ZrSnS4 [C2/m], sheet, 2 layers by LDA -> electron affinity 6.4 eV
hexagonal Zr3Cu3AuPb2 [P-62m] by SevenNet-l3i5 (machine-learned potential) -> shear modulus (Hill average) 20.99 GPa, Young's modulus (Hill average) 58.52 GPa, elastic constant C11 114.7 GPa, elastic constant C12 83.34 GPa, elastic constant C13 76.26 GPa, elastic constant C33 127.7 GPa
MgZn2O3 [P3m1], (11-20) surface, 6.5 Å film by PBE+D3(BJ) (remark: doubtful: it includes the strain energy of another functional's geometry) -> surface energy 1.3 J/m2
monoclinic Fe3PtNi2 [C2/m] by MACE-MPA-0 (machine-learned potential) -> bulk modulus 180 GPa
rhombohedral PtHg2GaPb2 [R-3m], germanium incorporated on the gallium sublattice (Ge_Ga), 1 out of 4 by MACE-MPA-0 (machine-learned potential) -> substitution energy 0.5 eV
RuIr [R-3m], (11-20) surface, 6.7 Å film by GGA-PBE -> density of states within about 0.2 eV of the Fermi level 1.282 states/eV per atom
hexagonal AlBNP [P-6m2], titanium incorporated on the aluminum sublattice (Ti_Al), 25% Ti-doped, at a (0001) biaxial strain of +1.5% (ordered structure's axes) by HSEsol -> calculated widest gap near the Fermi level 0.976 eV, calculated gap between filled and empty levels 0.000 eV
monoclinic MoNiSi4 [C2/m] by PET-OMat-S (machine-learned potential) -> highest zone-centre vibration of the computed cell 418.7 cm⁻¹
tetragonal WTeCrMoO12 [P4] by GGA-PBEsol (remark: doubtful: the cell and its end members may not have kept one structure) -> energy of mixing from WTeMo2O12 and WTeCr2O12 in the P4 structure 24.77 meV/atom
Zn4Te3Se [Amm2] by GGA-PBEsol -> electron effective mass 0.09 m_e
PdHg, (110) film, about 11 Å thick, with In for the outermost Hg by LDA -> mean distance to the nearest neighbour 2.787 Å, height between the outermost atoms 8.783 Å, distance from a replaced site to the nearest atom of the rest of the film 2.819 Å
orthorhombic TiO2 [Pnma], (010) facet, 3.7 Å thin film by GGA-PBEsol -> electron affinity 4.3 eV [observed: TiO2 (phase not stated): electron affinity = 4.1 eV]